[r²SCAN] AlCuSe₂ in P4₂/m: arithmetic mean of the Voigt and Reuss shear moduli = 6.94 GPa, aggregate Young's modulus Y (VRH) = 17.74 GPa, elastic stiffness c11 = 19.66 GPa, elastic stiffness c12 = 8.21 GPa, elastic stiffness c13 = 4.66 GPa
[MACE-MPA-0 (machine-learned potential)] Au₃Ca₂Si in R3̄m: arithmetic mean of the Voigt and Reuss shear moduli = 23.97 GPa, aggregate Young's modulus Y (VRH) = 64.81 GPa, elastic stiffness c11 = 108.6 GPa, elastic stiffness c12 = 59.66 GPa, elastic stiffness c13 = 51.50 GPa, elastic stiffness c33 = 114.2 GPa